{"formula": "gas-phase protolysis Cu(P(CH3)3)(acac) + HCl → Cu(P(CH3)3)Cl + Hacac", "case": "Hacac: acetylacetone (enol), acac: acetylacetonate", "xc": "ωB97M-V//ωB97X-D3(BJ)", "remark": "this method missed its lab check on activation energies", "enthalpy barrier at 298 K with respect to the free reactants on the singlet potential energy surface [kJ/mol]": -36.5}
{"formula": "protonolysis reaction GaF3(g) + CH3SH(g) → Ga(CH3S)F2(g) + HF(g)", "xc": "CCSD(T)//ωB97X-D3(BJ)", "remark": "the same calculation in ωB97M-V missed its lab check on activation energies; the saddle lies below the separated products; its basis overbinds saddles with such heavy atoms, so the barrier is probably too low", "enthalpy barrier at 298 K with respect to the free reactants on the singlet potential energy surface [kJ/mol]": -39.5}
{"formula": "protonolysis reaction WBr3I2(g) + HI(g) → WBr2I3(g) + HBr(g)", "xc": "PBE0-D3(BJ)//ωB97X-D3(BJ)", "remark": "the same calculation in ωB97M-V missed its lab check on activation energies; the saddle lies below the separated products; strong spin-orbit coupling is left out", "ΔH‡ (298 K, doublet path, vs. separated reactants) [kJ/mol]": 2.0}
{"formula": "gas-phase ligand exchange Ir(hfac)(CO)2 + SiH3N(CH3)2 → Ir(N(CH3)2)(CO)2 + SiH3OC(CF3)(CHC(CF3)(O))", "case": "hfac: hexafluoroacetylacetonate", "xc": "PBE0-D3(BJ)//ωB97X-D3(BJ)", "remark": "not checked against measurements; the saddle lies below the separated products; a far lower saddle may exist", "enthalpy barrier at 298 K with respect to the free reactants on the singlet potential energy surface [kJ/mol]": 44.9}
{"formula": "gas-phase abstraction pathway from Nb(CH3)3Cl2 + O to Nb(CH2)(CH3)2Cl2 + OH", "xc": "PW6B95-D3(BJ)//ωB97X-D3(BJ)", "remark": "the same calculation in ωB97M-V missed its lab check on activation energies", "TS enthalpy relative to isolated reactants (triplet surface, T = 298 K) [kJ/mol]": 4.7}
{"formula": "the gas-phase protolysis SiH(CH3)3 + CH3CH2OH → Si(CH3)3(OCH2CH3) + H2", "xc": "ωB97M-V//ωB97X-D3(BJ)", "remark": "this method missed its lab check on activation energies", "enthalpy barrier at 298 K with respect to the free reactants on the singlet potential energy surface [kJ/mol]": 136.8}
{"formula": "gas-phase protolysis MoCp2Cl2 + CH3OH → Mo(CH3O)CpCl2 + CpH", "xc": "PBE0-D3(BJ)//ωB97X-D3(BJ)", "remark": "the same calculation in ωB97M-V missed its lab check on activation energies; spin-contaminated", "enthalpy barrier at 298 K with respect to the free reactants on the singlet potential energy surface [kJ/mol]": 112.7}
{"formula": "the gas-phase oxidative addition Mo(C6H6)(CO)2 + H2O → MoH(C6H6)(OH)(CO)2", "xc": "PBE0-D3(BJ)//ωB97X-D3(BJ)", "remark": "the same calculation in ωB97M-V missed its lab check on activation energies", "enthalpy barrier at 298 K with respect to the free reactants on the singlet potential energy surface [kJ/mol]": 26.7}
{"formula": "protonolysis reaction WCl4F2(g) + HF(g) → WCl3F3(g) + HCl(g)", "xc": "r2SCAN-D4//ωB97X-D3(BJ)", "remark": "the same calculation in ωB97M-V missed its lab check on activation energies", "enthalpy barrier at 298 K with respect to the free reactants on the singlet potential energy surface [kJ/mol]": 50.2}
{"formula": "the gas-phase protolysis Pt(CH3)3Cp + CH3SH → Pt(CH3S)(CH3)2Cp + CH4", "xc": "r2SCAN-D4//ωB97X-D3(BJ)", "remark": "the same calculation in ωB97M-V missed its lab check on activation energies", "enthalpy barrier at 298 K with respect to the free reactants on the singlet potential energy surface [kJ/mol]": 105.9}
{"formula": "gas-phase ligand exchange between GeCl(CH3)3 and Al(CH3)3 to form Ge(CH3)4 and Al(CH3)2Cl", "xc": "PW6B95-D3(BJ)//ωB97X-D3(BJ)", "remark": "not checked against measurements", "enthalpy barrier at 298 K with respect to the free reactants on the singlet potential energy surface [kJ/mol]": 52.4}
{"formula": "vapor-phase oxidative addition (OA) step Pt(CH2CHCH2)2 + HCl → PtH(CH2CHCH2)2Cl", "xc": "ωB97M-V//ωB97X-D3(BJ)", "remark": "this method missed its lab check on activation energies", "enthalpy barrier at 298 K with respect to the free reactants on the singlet potential energy surface [kJ/mol]": 90.7}
{"formula": "gas-phase ligand exchange between WO2Cl2 and SiH2Cl2 to form WH(O)2Cl and SiHCl3", "xc": "CCSD(T)//ωB97X-D3(BJ)", "remark": "not checked against measurements; its basis overbinds saddles with such heavy atoms, so the barrier is probably too low", "enthalpy barrier at 298 K with respect to the free reactants on the singlet potential energy surface [kJ/mol]": 101.8}
{"formula": "the gas-phase oxidative addition RuCl2(CO)2 + SiH2Cl2 → Ru(SiH2Cl)Cl3(CO)2", "xc": "r2SCAN-D4//ωB97X-D3(BJ) (ωB97X-V for some structures)", "remark": "the same calculation in ωB97M-V missed its lab check on activation energies; the saddle lies below the product; a lower saddle may exist", "TS enthalpy relative to isolated reactants (triplet surface, T = 298 K) [kJ/mol]": 144.1}
{"formula": "protonolysis reaction MoBr4(g) + HCl(g) → MoBr3Cl(g) + HBr(g)", "xc": "ωB97M-V//ωB97X-D3(BJ)", "remark": "this method missed its lab check on activation energies; part of the path wasn't followed, so the barrier may be higher", "TS enthalpy relative to isolated reactants (triplet surface, T = 298 K) [kJ/mol]": 57.8}
{"formula": "gas-phase reaction MoH2Cp2 + SiH(NH2)3 → MoH3Cp + Si(NH2)3(cyclo[CHCHCHCHCH])", "case": "second reactant: a molecular model of a hydride on nitride; surface modeled: silicon nitride", "xc": "r2SCAN-D4//ωB97X-D3(BJ)", "remark": "not checked against measurements; the saddle lies below the separated products; another of the model's groups binds in the highest saddle, which may lie too low", "enthalpy barrier at 298 K with respect to the free reactants on the singlet potential energy surface [kJ/mol]": 193.4}